DFT results

r²SCAN+rVV10 run on α-KrF₂ in I4/mmm finished: compression modulus = 18 GPa
r²SCAN+rVV10 run on Ge₂Se₃(0001) surface in R3̄m finished: surface energy per unit area = 0.18 J/m²
r²SCAN+rVV10 run on BiAsSe₃ in Pnma, temperature: 300 finished: largest principal value of the r2SCAN BTE lattice thermal conductivity tensor at room temperature = 2.10 W m-1 K-1, Tr(κ_L)/3 of the isotopically pure material at room temperature (BTE, r2SCAN functional) = 1.05 W m-1 K-1, Γ_4ph/Γ_total of heat-carrying phonons at room temperature (r2SCAN, BTE) = 8.2 %, mean free path above which phonons carry half of the heat at room temperature (Boltzmann transport, r²SCAN) = 12.7 nm
DFT (r2SCAN) run on Sc2AsTe in R-3m finished: net spin moment = 0.00 μB per atom
r²SCAN+rVV10 run on InSn₂Cl₅(213) surface in I4/mcm finished: surface energy per unit area = 0.26 J/m²
Boltzmann equation in r²SCAN run on SrCaCoN2 in C2/m finished: off-diagonal fraction κ_OD/κ_L at room temperature (BTE, r2SCAN) = 2.81 %, mean phonon Γ/ω (r2SCAN, 300 K) = 2.1 %
DFT (r2SCAN) run on Tl2Ag2HgZn3As4Se12 in P1, (010) surface (remark: may be polar) finished: surface energy per unit area = 0.41 J/m²
r²SCAN+U, at 300 K with vibrations run on Mn₂TiO₆ in P3̄1m finished: finite-temperature volume V at room temperature (r²SCAN+U, vibrations included) = 9.61 Å³/atom
Boltzmann equation in PET-MAD, on a structure that the potential relaxed and DFT didn't run on Ba2GaTaO6 in Fm-3m, temperature: 300 finished: orientationally averaged κ_ph at room temperature from the BTE with MLIP force constants = 9.58 W m-1 K-1, lattice thermal conductivity along the most conductive direction at room temperature from the Boltzmann transport equation with a machine-learned potential = 9.58 W m-1 K-1, κ_L along the lowest-κ direction at room temperature (MLIP, BTE) = 9.58 W m-1 K-1, κ_ph anisotropy ratio (max/min, 300 K, MLFF + BTE) = 1.00, average lattice thermal conductivity without isotope scattering at room temperature from the Boltzmann transport equation with a machine-learned interatomic potential = 9.64 W m-1 K-1, MLIP-BTE average phonon linewidth normalized by frequency at room temperature = 1.83 %
DFT (r2SCAN) run on VGe in Pnma finished: hardening of the highest Raman-active phonon for 1% linear compression = 16.3 cm⁻¹
vdW-DF-cx run on Si₂Te₃ in R3̄m finished: computed band gap E_g = 0.00 eV [lab value: Si2Te3 (hexagonal, P-31c): band gap 1.89 eV]
DFT (r2SCAN) run on Ca₄ZrTiNb₂O₁₂ in P1̄ finished: modulus of elasticity in shear = 89 GPa, tensile modulus = 227 GPa
DFT (r2SCAN) run on BaPd2Ge2 in I4/mmm finished: volumetric mass density = 7.39 g/cc, E_hull (compound itself excluded from the hull) = 29 meV atom⁻¹, E_coh = 4.29 eV per atom, D(E_F) = 0.55 per eV per atom
DFT (r2SCAN) run on ZrNbAl₆ in P4/mmm finished: net spin moment = 0.00 μB per atom
r²SCAN+D4 run on WSeS in P3̄m1, temperature: 300 finished: vdW-corrected r2SCAN phonon thermal conductivity κ_ph in the direction of best heat conduction at room temperature = 107.2 W m-1 K-1, Tr(κ_L)/3 of the isotopically pure material at room temperature (BTE, r2SCAN functional) = 87.18 W m-1 K-1, Γ_4ph/Γ_total of heat-carrying phonons at room temperature (r2SCAN, BTE) = 3.0 %, mean free path above which phonons carry half of the heat at room temperature (Boltzmann transport, r²SCAN) = 286.5 nm, κ_L along a at room temperature (BTE, r2SCAN) = 107.21 W m-1 K-1, BTE-calculated b-direction phonon thermal conductivity κ_ph at room temperature in r2SCAN = 107.21 W m-1 K-1
r²SCAN+U+rVV10 run on Cu(CO)(PF₆) in P2₁3 finished: atomic volume = 15.3 Å³/atom
DFT (r2SCAN) run on SnMoO4 in Pnna finished: volumetric mass density = 5.54 g/cc, E_hull (compound itself excluded from the hull) = 116 meV atom⁻¹, E_coh = 5.25 eV per atom
DFT (r2SCAN) run on K₂H in P3̄m1 finished: r2SCAN electron-phonon resistivity at room temperature in the lowest-resistivity direction = 8.05 μΩ-cm, maximum-to-minimum directional resistivity ratio from the r²SCAN functional = 63.10, Ziman resistivity ρ_e-ph at T = 77 K (r²SCAN) = 1.32 μΩ-cm, r2SCAN relative temperature coefficient of the electron-phonon resistivity, d(ln ρ)/dT, at room temperature = 0.479 % per K, electron transport lifetime τ_tr at room temperature (Drude model, r2SCAN) = 63.0 fs, unscreened plasma frequency ω_p from the r²SCAN functional = 2.55 eV
r²SCANh run on CaBi₂O₄ in C2/c (remark: without LO-TO splitting) finished: highest optical phonon frequency at Γ = 667 cm⁻¹
DFT (r2SCAN) run on Zr₅Si₃B in P6₃/mcm finished: formation energy = -0.87 eV per atom
DFT (r2SCAN) run on SrLa₄Pb₂GeBi(100) surface in C2/m finished: surface energy per unit area = 0.81 J/m²
rev-vdW-DF2 run on PtC₂O₂Cl₂ in Pma2 finished: net spin moment = 0.00 μB per atom
r²SCAN+rVV10 run on AlSiTe in R-3m finished: compression modulus = 34 GPa
r²SCAN+U with independent particles and r²SCAN+U's gap, where absorption reaches 1 per μm run on α-Ti₃O₅ (remark: by direct transitions alone, 0.04 eV above the indirect gap) finished: absorption onset (α = 1 μm⁻¹) = 0.74 eV